We ran SevenNet-l3i5 (machine-learned potential) on CoCu2Al8 in C2/m, #12 and found that its bulk modulus is 100 GPa.
When ordered Si3.5Ge2.5C in C2, #5 is calculated with PBEsol, the bulk modulus is 106 GPa.